Crystal, Case, Functional, Length of the new Si-Si bond in the product [Å]
"Si(100)-(2×1) with two H per dimer, one on each dimer atom", "reaction Si-H* + SiHCl3 → Si-SiHCl2* + HCl, 1.18 nm² cell", r2SCAN+rVV10, 2.34